DFT results

Crystal; System; Functional; Remark; Intensity-weighted average harmonic wavenumber [cm⁻¹]
amorphous SiO2 with 4.1 OH per nm²; "band of the wag of CH2 bonded to two C (mixed with the wag of CH2 bonded to C and N; 2 modes per cell) at the reacting site after the step O-H* + SiMe3(NC4H8) → O-SiMe2(NC4H8)* + CH4, 1.5 nm² cell"; r2SCAN+rVV10; "such values missed their lab check in r2SCAN+rVV10; one small patch, and a learned potential made the glass; the product may have lower forms"; 1329